Q: What does r²SCAN+rVV10 give for As1 Sn2 Te1 (space group R-3m, no. 166)?
A: The ε′(633 nm) is -26 and the absorptive part ε<sub>2</sub> of the complex permittivity for 633 nm light is 39.

Task: estimate the r2SCAN result for Al3 Cu1 Ge2 Zr3 (space group P-62m, no. 189).
Answer: ε′(633 nm) 9.1 and absorptive part ε<sub>2</sub> of the complex permittivity for 633 nm light 24

Task: estimate the r2SCAN result for Ge1 Mg4 Rh2 Sn1 (space group P-6m2, no. 187).
Answer: ε′(633 nm) -1.9 and absorptive part ε<sub>2</sub> of the complex permittivity for 633 nm light 15

Q: What does r2SCAN give for Cu8Au2Si (space group C2/m)?
A: The ε′(633 nm) is -12 and the absorptive part ε<sub>2</sub> of the complex permittivity for 633 nm light is 8.5.